Computed values

| crystal | space group | theory | DFT (r2SCAN+rVV10) work of adhesion to the copper (001) surface [J m⁻²] | Cu(001) interface energy σ_int from r2SCAN+rVV10 [J m⁻²] | r2SCAN+rVV10 wetting ratio with Cu(001) |
|---|---|---|---|---|---|
| Ni₉Ge₂Si | P3̄m1, no. 164 | r2SCAN+rVV10 | 3.43 | 0.88 | 0.84 |